First-principles data

Q: What does r2SCAN+rVV10 give for the reaction N-H* + SiH3Cl → N-SiH3* + HCl on a-Si3N4 slab terminated by NH2 (4.3 nm⁻²) and NH (4.3 nm⁻²) (1.16 nm² cell) (remark: its edge-sharing tetrahedra may be unusually reactive; one patch of a glass that a learned potential made; the slab has a lower form)?
A: The Si-N distance of the bond formed in the reaction, in the product geometry is 1.72 angstrom.